First-principles data

Sr2ZnWO6 (P21/c, monoclinic), electron carriers / r²SCAN with spin–orbit coupling / thermoelectric power (TEP) at 600 K with doping of 1e+18 per cubic centimetre -799 μV K⁻¹ / thermoelectric power (TEP) at 600 K with doping of 1e+19 per cubic centimetre -600 μV K⁻¹ / thermoelectric power (TEP) at 600 K with doping of 1e+20 per cubic centimetre -403 μV K⁻¹ / thermoelectric power (TEP) at 600 K with doping of 1e+21 per cubic centimetre -211 μV K⁻¹
Bi6ZnO8(SO4)2 (C2, monoclinic) / r2SCAN / low-frequency dielectric constant 23.9
Sr2NI (R-3m) / r²SCAN+rVV10 / minimum strontium–nitrogen bond distance d_min 2.65 Å / minimum strontium–iodine bond distance d_min 3.43 Å
Cu2Mn3O8 (C2/m, monoclinic) / r²SCAN+U and HSE06 / ε∞ 6.27 / ionic contribution to the dielectric constant 7.17 / refractive index (RI) 2.50 / optical anisotropy Δn 0.400 / normal-incidence reflectance below the band gap 0.184 / electronic polarizability αe 19.9 Å³ per formula unit